Computed values

monoclinic Y3Ni2Ge4 (C2/m) was studied in DFT (r2SCAN), where its permittivity at 633 nm (ε1) equals 2.3 and its permittivity at 633 nm (ε2) equals 15.
orthorhombic Ni6AsP (Amm2) was studied in DFT (r2SCAN), where its permittivity at 633 nm (ε1) equals -2.4 and its permittivity at 633 nm (ε2) equals 16.
Within DFT (r2SCAN), MgNiAl9 (P63/mmc) is found to have a permittivity at 633 nm (ε1) of -18 and a permittivity at 633 nm (ε2) of 39.
Within DFT (r2SCAN), orthorhombic Hf2GaAl5 (Pbam) is found to have a permittivity at 633 nm (ε1) of -2.9 and a permittivity at 633 nm (ε2) of 12.
Within DFT (r2SCAN), tetragonal GdOs2GeSi (I4mm) is found to have a permittivity at 633 nm (ε1) of 4.7 and a permittivity at 633 nm (ε2) of 10.
Within r2SCAN+rVV10, rhombohedral Y8PdTe4Se3 (R-3m) is found to have a permittivity at 633 nm (ε1) of 0.31 and a permittivity at 633 nm (ε2) of 6.3.
tetragonal BaAu4Bi2 (I4/mmm) was studied in r2SCAN+rVV10, where its permittivity at 633 nm (ε1) equals -5.6 and its permittivity at 633 nm (ε2) equals 15.
Within DFT (r2SCAN), cubic MgHfCo2 (Fm-3m) is found to have a permittivity at 633 nm (ε1) of 3.2 and a permittivity at 633 nm (ε2) of 20.
Within DFT (r2SCAN), Ta4Nb3Mo (P4/mmm) is found to have a permittivity at 633 nm (ε1) of -3.1 and a permittivity at 633 nm (ε2) of 14.
Within DFT (r2SCAN), rhombohedral Ca3Pd2Cu7 (R-3m) is found to have a permittivity at 633 nm (ε1) of -6.8 and a permittivity at 633 nm (ε2) of 11.
tetragonal NbRhPtZn (I-4m2) was studied in DFT (r2SCAN), where its permittivity at 633 nm (ε1) equals 13 and its permittivity at 633 nm (ε2) equals 23.
Y3Sn5Bi2 (Cmmm) was studied in r2SCAN+rVV10, where its permittivity at 633 nm (ε1) equals -9.1 and its permittivity at 633 nm (ε2) equals 24.
RhIrPd (Pmmn) was studied in DFT (r2SCAN), where its permittivity at 633 nm (ε1) equals -33 and its permittivity at 633 nm (ε2) equals 31.
cubic Y4RuGa12 (Im-3m) was studied in DFT (r2SCAN), where its permittivity at 633 nm (ε1) equals -5.3 and its permittivity at 633 nm (ε2) equals 20.
monoclinic AgGa9Al2 (C2/m) was studied in DFT (r2SCAN), where its permittivity at 633 nm (ε1) equals -35 and its permittivity at 633 nm (ε2) equals 36.
Within DFT (r2SCAN), LuNi2SiH (Cmcm) is found to have a permittivity at 633 nm (ε1) of 3.3 and a permittivity at 633 nm (ε2) of 15.
Within DFT (r2SCAN), Ca2Pt4Al3Sn (P-4m2) is found to have a permittivity at 633 nm (ε1) of -11 and a permittivity at 633 nm (ε2) of 14.
orthorhombic Fe2NiRh (Cmmm) was studied in DFT (r2SCAN), where its permittivity at 633 nm (ε1) equals 1.8 and its permittivity at 633 nm (ε2) equals 27.
tetragonal Sr2Pd3AuBi4 (P-4m2) was studied in r2SCAN+rVV10, where its permittivity at 633 nm (ε1) equals -3.6 and its permittivity at 633 nm (ε2) equals 10.
AgZn8Ga2 (C2/m) was studied in DFT (r2SCAN), where its permittivity at 633 nm (ε1) equals -30 and its permittivity at 633 nm (ε2) equals 40.
Within DFT (r2SCAN), tetragonal LiWPt6 (P4/mmm) is found to have a permittivity at 633 nm (ε1) of 6.1 and a permittivity at 633 nm (ε2) of 39.
Within DFT (r2SCAN), tetragonal Pt5SnGe (P4/mmm) is found to have a permittivity at 633 nm (ε1) of -2.8 and a permittivity at 633 nm (ε2) of 32.
orthorhombic La2Mg4CuAg (Amm2) was studied in DFT (r2SCAN), where its permittivity at 633 nm (ε1) equals -13 and its permittivity at 633 nm (ε2) equals 22.
orthorhombic Cr3Ni5 (Cmmm) was studied in DFT (r2SCAN), where its permittivity at 633 nm (ε1) equals 7.3 and its permittivity at 633 nm (ε2) equals 29.